Calculated properties

C18H24K2O8S2 (No. 2)
functional: r²SCAN+rVV10
E_above_hull: 119 meV per atom
cohesive energy (E_coh): 4.67 eV per atom
mass density: 1.63 g/cm^3

C13H15Cl2NO2 (No. 2)
functional: r²SCAN+rVV10
stiffness matrix element C11: 17.3 GPa
stiffness matrix element C12: 8.8 GPa
stiffness matrix element C13: 13.3 GPa
stiffness matrix element C22: 24.9 GPa
stiffness matrix element C23: 11.6 GPa
stiffness matrix element C33: 24.2 GPa